Computed values

formula & space group & case & method & result \\
\hline
LaScNi4 & F-43m & Ta substituting for Sc, 1 in 4 & r2SCAN & a 7.073 Å; average nearest-neighbor distance at the 16-coordinate dopant site 2.931 Å; volume change per atom -0.716 % \\
SnGe$_{7}$ & P$\bar{4}$m2 & V$_\text{Ge}$ (q = 0) center (site 3 of 4), supercell size: 32 atoms & r2SCAN & average outward displacement of the defect's nearest neighbors -0.219 Å; largest displacement of a host atom 0.262 Å \\
Cu$_{2}$SnBi & P$\bar{3}$m1 & (10$\bar{1}$0)-oriented surface, 7.3 Å thick layer & r2SCAN & calculated band gap 0.00 eV \\
SbAt$_{3}$ & R$\bar{3}$ & 2D sheet, 3 ML & PET-MAD-S 1.6+D3(BJ) (machine-learned potential) & energy of cleavage 0.25 J/m² \\
Mg$_{2}$ZnS$_{3}$ & Cc & In$_\text{Mg}$ center (site 2 of 2), substitution level 1/12 & r2SCAN & total spin moment per cell 1 μ_B; maximum spin magnetic moment on a single atom 0.247 μ_B \\
Zr4N3 & C2/m & neutral N vacancy (site 2 of 2), 42-atom cell & PBEsol & density of states within about 0.4 eV of the Fermi energy 0.404 states/eV per atom \\
YScPt & P$\bar{6}$2m & - & PBEsol & density of states within about 0.2 eV of the Fermi energy 1.054 states/eV per atom; Hill-averaged shear modulus G$_{H}$ 25.88 GPa; Young's modulus E in the Hill approximation 71.26 GPa; elastic tensor component C$_{11}$ 133.1 GPa; elastic tensor component C$_{12}$ 91.79 GPa; elastic tensor component C$_{13}$ 69.85 GPa \\
WMo2Ru3 & P-6m2 & (11-20) surface, 5.5 Å film & LDA & density of states within about 0.2 eV of the Fermi energy 1.090 states/eV per atom \\
Zr$_{8}$Zn$_{7}$Cu & I4/mmm & closely spaced impurity pair & HSE06 & density of states within about 0.4 eV of the Fermi energy 0.470 states/eV per atom \\
Sc$_{7}$Co$_{2}$S$_{2}$ & Imm2 & (010)-oriented surface, 20.3 Å thick layer & HSE06 & calculated band gap 0.00 eV \\
BaCaHgBi2 & Cmc21 & (110) surface, 9.4 Å film & HSE06 & calculated band gap 0.95 eV \\
D019 MoIr$_{3}$ & - & Y$_\text{Ir}$ center, substitution level 1/18 & vdW-DF3-opt1 & density of states within about 0.4 eV of the Fermi energy 0.739 states/eV per atom \\